Simulation summary

[r²SCAN] CeAg3F7 (space group Cm): hydrostatic bulk modulus = 34.8 GPa
[r²SCAN] AgInP2O7 (space group P2_1/c): hydrostatic bulk modulus = 74.0 GPa
[r²SCAN] Mg4ZrPt5 (space group P4/mmm): hydrostatic bulk modulus = 135 GPa
[r²SCAN+rVV10] AuSn2SeS3 (space group R-3m): hydrostatic bulk modulus = 39.3 GPa
[r²SCAN] Ti3Ni3Ge2Si (space group P-62m): hydrostatic bulk modulus = 177 GPa
[r²SCAN] LaYGe2 (space group Pmc2_1): hydrostatic bulk modulus = 75.1 GPa
[r²SCAN+rVV10] Y3ScC2 (space group C2/m): hydrostatic bulk modulus = 65.8 GPa
[r²SCAN+rVV10] Ag5AsSe4 (space group P1): hydrostatic bulk modulus = 30.8 GPa